1. trigonal Ga2S3 (P-3m1, #164): r2SCAN+rVV10 elastic shear modulus 20 GPa, Young's modulus 51 GPa
2. orthorhombic BaAg2SiSe4 (I222, #23): r2SCAN+rVV10 total magnetic moment per atom 0.00 μB/atom
3. monoclinic PbTi2O6 (C2/m, #12): G0W0 with spin-orbit coupling theoretical energy band gap 2.26 eV
4. CsSeS3 (P1): HSE06 hybrid DFT theoretical direct gap Eg^dir 2.33 eV
5. orthorhombic TiBi2 (Fddd, #70): r2SCAN meta-GGA total magnetic moment per atom 0.00 μB/atom
6. orthorhombic MnGeO4 (Pbcn, #60): r2SCAN+rVV10 ΔEf -1.93 eV per atom
7. orthorhombic ThRh (Cmcm, #63): r2SCAN meta-GGA atomic volume 23.2 A^3/atom
8. monoclinic Ca2Nd2FeNb3O14 (P2/c, #13): r2SCAN+U (remark: 4f moments left out) total magnetic moment per atom 0.00 μB/atom
9. monoclinic Er4Mg3Si2(100) slab (P2/m, #10): r2SCAN meta-GGA surface energy σ 1.10 J m-2
10. tetragonal Th2NiSi4Te2 (I4/mmm, #139): r2SCAN meta-GGA total magnetic moment per atom 0.00 μB/atom
11. cubic NbNi5 (F-43m, #216): r2SCAN meta-GGA vF (rms) 2.69 10⁵ m/s, unscreened plasma frequency along a 3.12 eV, plasma frequency ωp along b 3.12 eV, c-axis plasma frequency 3.12 eV
12. DyAlO3 (Pnma): G0W0@r2SCAN (remark: 4f levels left out) smallest vertical quasi-particle gap at the G₀W₀ level with an r²SCAN reference 8.57 eV, G₀W₀/r²SCAN gap difference Eg(direct) − Eg(fundamental) 0.00 eV